When CV2 (P-3m1) is calculated with GGA-PBEsol, the stiffness matrix element C13 is 111.4 GPa, the stiffness matrix element C33 is 472.9 GPa, the stiffness matrix element C44 is 53.60 GPa, the isotropic Poisson ratio (VRH) is 0.320, the aggregate compressional wave velocity VP is 7.845 km/s and the transverse wave speed cT in a polycrystalline solid is 4.040 km/s.

When Ti2Fe2Rh2SiAl (P-4m2) (same cell size and shape as Ti2Fe2Rh2GaAl) is calculated with GGA-PBEsol, the stiffness matrix element C13 is 185.2 GPa, the stiffness matrix element C33 is 255.1 GPa, the stiffness matrix element C44 is 105.3 GPa, the largest local spin magnetic moment μ_spin is 0.522 Bohr magnetons, the isotropic Poisson ratio (VRH) is 0.350 and the aggregate compressional wave velocity VP is 6.298 km/s.

We ran WC on Mg2CdZn2S5 (I-4m2) and found that its stiffness matrix element C13 is 62.77 GPa, its stiffness matrix element C33 is 88.20 GPa, its stiffness matrix element C44 is 29.05 GPa, its isotropic Poisson ratio (VRH) is 0.362, its aggregate compressional wave velocity VP is 5.357 km/s and its transverse wave speed cT in a polycrystalline solid is 2.489 km/s.

We ran GGA-PBEsol on Ir2NiSn (P4/mmm) and found that its stiffness matrix element C13 is 213.9 GPa, its stiffness matrix element C33 is 325.7 GPa, its stiffness matrix element C44 is 132.9 GPa, its isotropic Poisson ratio (VRH) is 0.314, its aggregate compressional wave velocity VP is 4.974 km/s and its transverse wave speed cT in a polycrystalline solid is 2.592 km/s.

We ran GGA-PBEsol on Fe2In3 (P-3m1) and found that its stiffness matrix element C13 is 40.29 GPa, its stiffness matrix element C33 is 204.1 GPa, its stiffness matrix element C44 is 43.23 GPa, its largest local spin magnetic moment μ_spin is 2.234 Bohr magnetons, its magneto-crystalline anisotropy energy per atom (positive values indicate an easy axis) is 0.039 meV/atom and its magnetocrystalline anisotropy energy per unit volume (positive values favor an easy axis) is 0.342 MJ/m³.

We ran LDA on In2SeS (P-3m1) and found that its stiffness matrix element C13 is 15.22 GPa, its stiffness matrix element C33 is 39.69 GPa, its stiffness matrix element C44 is 9.51 GPa and its isotropic Poisson ratio (VRH) is 0.282.

We ran LDA on In2WO6 (I-42m) and found that its stiffness matrix element C13 is 125.0 GPa, its stiffness matrix element C33 is 253.4 GPa, its stiffness matrix element C44 is 43.94 GPa, its isotropic Poisson ratio (VRH) is 0.367, its aggregate compressional wave velocity VP is 5.506 km/s and its transverse wave speed cT in a polycrystalline solid is 2.526 km/s.

We ran GGA-PBEsol on SrLaFe2O5 (P4/mmm) and found that its stiffness matrix element C13 is 74.00 GPa, its stiffness matrix element C33 is 180.1 GPa, its stiffness matrix element C44 is 61.70 GPa, its largest local spin magnetic moment μ_spin is 2.825 Bohr magnetons, its isotropic Poisson ratio (VRH) is 0.266 and its aggregate compressional wave velocity VP is 5.944 km/s.

We ran GGA-PBEsol on stumpflite (PtSb) and found that its stiffness matrix element C13 is 99.66 GPa, its stiffness matrix element C33 is 268.4 GPa, its stiffness matrix element C44 is 28.26 GPa, its isotropic Poisson ratio (VRH) is 0.386, its aggregate compressional wave velocity VP is 3.840 km/s and its transverse wave speed cT in a polycrystalline solid is 1.656 km/s.

We ran r²SCAN on TaRu3 (I4/mmm) (same cell size and shape as TaAl3) and found that its stiffness matrix element C13 is 139.3 GPa, its stiffness matrix element C33 is 287.3 GPa, its stiffness matrix element C44 is 120.5 GPa, its isotropic Poisson ratio (VRH) is 0.298, its aggregate compressional wave velocity VP is 5.217 km/s and its transverse wave speed cT in a polycrystalline solid is 2.799 km/s.

We ran GGA-PBEsol on AuPb (P63/mmc) (same cell size and shape as AuSn) and found that its stiffness matrix element C13 is 99.59 GPa, its stiffness matrix element C33 is 182.1 GPa, its stiffness matrix element C44 is 42.29 GPa and its isotropic Poisson ratio (VRH) is 0.423.

We ran GGA-PBEsol on Au3Ag (I4/mmm) and found that its stiffness matrix element C13 is 149.2 GPa, its stiffness matrix element C33 is 184.4 GPa, its stiffness matrix element C44 is 44.53 GPa, its isotropic Poisson ratio (VRH) is 0.411, its aggregate compressional wave velocity VP is 3.423 km/s and its transverse wave speed cT in a polycrystalline solid is 1.333 km/s.

We ran r2SCAN+D3(BJ) on InGeS3 (P-31m) and found that its stiffness matrix element C13 is 9.20 GPa, its stiffness matrix element C33 is 30.80 GPa, its stiffness matrix element C44 is 7.09 GPa and its isotropic Poisson ratio (VRH) is 0.263.

When TiFeGa (I4mm) (same cell size and shape as VFeGa) is calculated with HSE, the stiffness matrix element C13 is 202.8 GPa, the stiffness matrix element C33 is 295.3 GPa, the stiffness matrix element C44 is 96.12 GPa, the isotropic Poisson ratio (VRH) is 0.323, the aggregate compressional wave velocity VP is 6.917 km/s and the transverse wave speed cT in a polycrystalline solid is 3.535 km/s.

We ran GGA-PBEsol on AgFeRh4Al2 (P4/mmm) and found that its stiffness matrix element C13 is 181.9 GPa, its stiffness matrix element C33 is 255.6 GPa, its stiffness matrix element C44 is 115.8 GPa, its largest local spin magnetic moment μ_spin is 3.183 Bohr magnetons, its isotropic Poisson ratio (VRH) is 0.334 and its aggregate compressional wave velocity VP is 5.714 km/s.

When Eu4MgIn3 (R-3m) is calculated with GGA-PBEsol, the stiffness matrix element C13 is 11.06 GPa, the stiffness matrix element C33 is 87.21 GPa, the stiffness matrix element C44 is 16.54 GPa, the largest local spin magnetic moment μ_spin is 6.854 Bohr magnetons, the isotropic Poisson ratio (VRH) is 0.276 and the aggregate compressional wave velocity VP is 2.973 km/s.